Computed values

With PBE0, we obtain for PbSnGe$_2$F$_8$ [P1, triclinic] (remark: doubtful: it includes the strain energy of another functional's geometry) an energy of mixing from SnGeF4 and PbGeF4 in the P21 structure of -2.044 meV/atom.